SiH3Br adsorbed on W(110) by optB88-vdW//rev-vdW-DF2 (remark: the same calculation in rev-vdW-DF2 missed its lab check on binding energies; some starts fell apart, so it may be short-lived) → harmonic Gibbs free energy of adsorption at 10 Pa and 200 °C -1.35 eV, harmonic Gibbs free energy of adsorption at 10 Pa and 300 °C -1.09 eV, harmonic Gibbs free energy of adsorption at 10 Pa and 400 °C -0.84 eV